Simulation summary

* orthorhombic ordered Sc0.6Al0.4N (space group No. 71): GGA-PBE frequency of the lowest Γ-point optical mode (negative values denote imaginary frequencies) 71.98 cm^-1
* RuCuAl4 (space group R-3m): GGA-PBEsol frequency of the lowest Γ-point optical mode (negative values denote imaginary frequencies) 93.42 cm^-1
* Mn2SeTe (space group R3m): PET-OMat-S (machine-learned potential) (remark: not the ground state) frequency of the lowest Γ-point optical mode (negative values denote imaginary frequencies) 37.25 cm^-1
* monoclinic CoPdSi2 (space group No. 4): MACE-MPA-0 (machine-learned potential) frequency of the lowest Γ-point optical mode (negative values denote imaginary frequencies) 81.58 cm^-1
* tetragonal ordered LaGa0.5Al0.5O3 (space group No. 87): GGA-PBEsol frequency of the lowest Γ-point optical mode (negative values denote imaginary frequencies) -62.71 cm^-1, mean high-frequency relative permittivity 4.780
* InGaAlAs3 (space group Imm2): PET-OMAD-S+D3(BJ) (machine-learned potential) frequency of the lowest Γ-point optical mode (negative values denote imaginary frequencies) 49.87 cm^-1
* IrRhNiAl3 (space group P4mm): PET-OMat-S (machine-learned potential) frequency of the lowest Γ-point optical mode (negative values denote imaginary frequencies) 99.31 cm^-1
* rhombohedral Ga2CO (space group No. 160): GGA-PBEsol frequency of the lowest Γ-point optical mode (negative values denote imaginary frequencies) 112.4 cm^-1
* tetragonal Fe2Co3Al (space group No. 123): EAM (force field) frequency of the lowest Γ-point optical mode (negative values denote imaginary frequencies) 126.0 cm^-1
* LiMnAsO4 (space group I-4): GGA-PBE frequency of the lowest Γ-point optical mode (negative values denote imaginary frequencies) 149.0 cm^-1
* tetragonal Cd3F2Br4 (space group No. 139): LDA frequency of the lowest Γ-point optical mode (negative values denote imaginary frequencies) -50.74 cm^-1
* hexagonal NbMoCN (space group No. 186): GGA-PBE frequency of the lowest Γ-point optical mode (negative values denote imaginary frequencies) 132.3 cm^-1
* GeSb2Se2Te2 (space group R3m): rVV10 frequency of the lowest Γ-point optical mode (negative values denote imaginary frequencies) 37.67 cm^-1
* monoclinic TiW4 (space group No. 12): MACE-MPA-0 (machine-learned potential) frequency of the lowest Γ-point optical mode (negative values denote imaginary frequencies) 126.5 cm^-1
* tetragonal HfCoNiSi2 (space group No. 119): GGA-PBE frequency of the lowest Γ-point optical mode (negative values denote imaginary frequencies) 134.4 cm^-1
* monoclinic ordered Hf0.5Ti0.5N (space group No. 12): PET-OMAD-S (machine-learned potential) frequency of the lowest Γ-point optical mode (negative values denote imaginary frequencies) 126.0 cm^-1